r2SCAN meta-GGA predicts that the (102̄) facet of luberoite (Pt₅Se₄) has a work function of 5.2 eV. r2SCAN meta-GGA gives the (111) facet of CoPdP [P4/nmm] (treated as non-magnetic) a work function of 5.0 eV. r2SCAN meta-GGA gives the (011̄2) facet of PbTiS₂ [R3̄m] a work function of 4.6 eV. r2SCAN meta-GGA predicts that the (321) facet of A15 Ti₃Pt has a work function of 3.6 eV. r2SCAN meta-GGA predicts that the (011) facet of lautite (CuAsS) has a work function of 5.1 eV. r2SCAN meta-GGA predicts that the (101) facet of BaZn₁₁ [I4₁/amd] has a work function of 3.3 eV. r2SCAN meta-GGA gives the (101̄0) facet of Ca₂Ni₆P₃ [P6̄2m] (treated as non-magnetic) a work function of 3.2 eV. r2SCAN meta-GGA predicts that the (110) surface of CeCuGe2 [Cmcm] has a work function of 3.0 eV.